## Pd4Cu3Pb (I4/mmm)
PET-MAD-S 1.6 (machine-learned potential) results
G_Hill: 43.73 GPa
modulus of elasticity (Hill average): 118.3 GPa
C11: 188.5 GPa
C12: 90.15 GPa
C13: 123.3 GPa
C33: 159.9 GPa

## In4AlP4Sb (Imm2)
DFT (r2SCAN) results
lattice constant a: 4.202 Å
b lattice parameter: 4.203 Å
unit-cell parameter c: 29.69 Å
crystallographic density D_x: 4.636 g/cm^3
mean NN distance: 2.543 Å
d_min(Al–first shell): 2.427 Å

## Al4BNP4 (R3m)
DFT (r2SCAN) results
cell volume per atom: 17 Å3/atom

## Zr2In2C (R-3m)
hybrid DFT (HSE06) results
density of states within about 0.2 eV of the Fermi energy: 0.343 states/eV per atom

## HfVO4 (C2/m), +0.8% biaxial strain in the (001) plane
hybrid DFT (HSE06) results
highest spin magnetic moment among all atomic sites: 1.012 μ_B
strain energy per atom: 1.436 meV atom⁻¹
mean biaxial stress (tension positive): 2.508 GPa

## InBr2I (P63/mmc)
DFT-PBEsol results
remark: doubtful: it relaxed to a cell whose proportions differ from the given one's by over 8%
conduction-band effective mass: 0.54 m_e

## rock-salt CaS (Fm-3m)
DFT (LDA) results
computed band gap: 2.2 eV
lab value: band gap 4.43 eV (NaCl type, single crystal, 2 K, indirect, X conduction band to Γ valence band)

## In4BAs3Sb2 (Cm), +1% (001) biaxial strain
hybrid DFT (HSE06) results
computed band gap: 0.2 eV

## Cu2V2Se3S3 (Pm), -1.5% uniaxial deformation along [001]
r²SCAN+D3(BJ) results
cell volume per atom: 18 Å3/atom

## BaHOBr (P63mc)
DFT (r2SCAN) results
enthalpy of formation: -2.3 eV per atom

## Sn4Zn2S3Se3 (C2/m), at 3 GPa
MACE-MPA-0 (machine-learned potential) results
cell volume per atom: 23 Å3/atom

## dinickel germanide (P-62m)
optB88-vdW results
density of states within about 0.2 eV of the Fermi energy: 0.370 states/eV per atom